First-principles data

When a Re interstitial in orthorhombic ReAl6 [Cmcm, #63] is calculated with DFT-r2SCAN (remark: not checked against measurements; a lower path may exist), the migration volume (along b) is -1.9 Å³, the Vineyard attempt frequency (along b) is 2.0 THz and the magnitude of the saddle's imaginary frequency (along b) is 2.0 THz.

When Mo on Si's site paired with one Si vacancy in MoSi2 [I4/mmm] is calculated with DFT-r2SCAN (remark: not checked against measurements; uses lower magnetic states in which it wasn't relaxed), the migration volume (in the basal plane) is 3.1 Å³, the Vineyard attempt frequency (in the basal plane) is 14 THz and the magnitude of the saddle's imaginary frequency (in the basal plane) is 3.3 THz.